Gd3CuGeS7 (space group P63) by r²SCAN shifted to the HSE06 gap → refractive index at 589 nm (across c) 2.79, refractive index at 589 nm (along c) 2.71
lanthanum rhodium oxide La6RhO12 (space group R-3) by r²SCAN shifted to the HSE06 gap → calculated onset above band gap 0.06 eV, onset of direct absorption at 10 per μm 1.70 eV, direct absorption at 589 nm 25 per μm, efficiency of an ideal solar cell 0.5 μm thick by direct absorption 30.3 %
Ho-Pt-In compound HoPt2In (space group P6_3/mmc) by r2SCAN → field gradient Vzz (In) 16.2 ×10²¹ V/m², field gradient's asymmetry (In) 0.00, quadrupole coupling size (In) 303 MHz, highest NQR line (In) 50.5 MHz
cadmium nickel fluoride CdNi2F6 (space group P4_2/mnm) by r²SCAN+U → distance to the next valence band of its spin 0.02 eV
Mg-Zr-Mo compound MgZrMo (space group P4/nmm) by r2SCAN → volume 20.3 Å³ per atom
samarium iron silicide Sm2Fe3Si5 (space group P4/mnc) by r2SCAN → mean Bader basin volume (Sm) 17.0 Å³, mean Bader basin volume (Fe) 12.9 Å³, mean Bader basin volume (Si) 15.9 Å³
strontium iridium antimonide SrIr2Sb2 (space group P2_1/m) by r2SCAN → mean Bader basin volume (Sr) 18.3 Å³, mean Bader basin volume (Ir) 24.8 Å³, mean Bader basin volume (Sb) 21.8 Å³
Hf-V-Al compound HfVAl6 (space group P4/mmm) by r2SCAN → mean Bader basin volume (Hf) 16.8 Å³, mean Bader basin volume (V) 14.9 Å³, mean Bader basin volume (Al) 15.7 Å³